DFT results

According to r2SCAN+rVV10, Pd(001) bonded to β-silicon nitride-structured Si3N4(10−10) (remark: this method failed its lab check) has an interfacial cleavage energy of 2.58 J m⁻², a Wad (capped at 2γ_metal) of 2.58 J m⁻² and a wetting angle θ of 77 degrees.
At the r2SCAN+rVV10 level, tetragonal SrHBr(001)/orthorhombic InI(010) shows a work of separation (WoS) of 0.20 J m⁻², a shortest interfacial contact distance of 3.47 Å and an interface dipole of 0.08 eV.